Task: estimate the r2SCAN+rVV10 result for a film of cubic GeTe(100) on γ-KNO3(11-20).
Answer: ideal work of separation 0.243 J/m^2, minimum atom–atom distance between film and substrate 2.85 Å and dipole-induced potential shift at the interface 0.258 eV

Task: estimate the r2SCAN+rVV10 result for a film of TiAl3-type NbGa3(101) on monoclinic ScTaO4(010) (remark: this method failed a lab check: work of separation).
Answer: ideal work of separation 0.964 J/m^2

Q: What does r2SCAN+rVV10 give for Pm-3m LaZn(100) on Fm-3m TiC(100)?
A: The ideal work of separation is 2.43 J/m^2, the minimum atom–atom distance between film and substrate is 1.99 Å and the ΔΦ (LaZn relative to TiC) is -0.419 eV.

Task: estimate the r2SCAN+rVV10 result for Rh(111) deposited on VN(110).
Answer: ideal work of separation 4.00 J/m^2, W_adh (upper limit 2 × metal surface energy) 4.00 J/m^2, θ_c 60.1 degrees and interface spacing 1.95 Å